Computed values

formula	case	method	remark	intrinsic coercive field from the path's steepest slope (forward) [MV/cm]	intrinsic coercive field from the path's steepest slope (backward) [MV/cm]
In-doped polar orthorhombic Hf0.5Zr0.5O2 (Pca2₁) with In on 12.5% of cation sites and charge-compensating vacancies on 3.12% of O sites	stress-free, one quasi-random Hf14Zr14In4O62 cell, uniform polarization reversal with the polar and spacer layers swapping roles	r2SCAN	the same calculation in r2SCAN+rVV10 missed its lab check; real films switch at far lower fields	6.7	4.5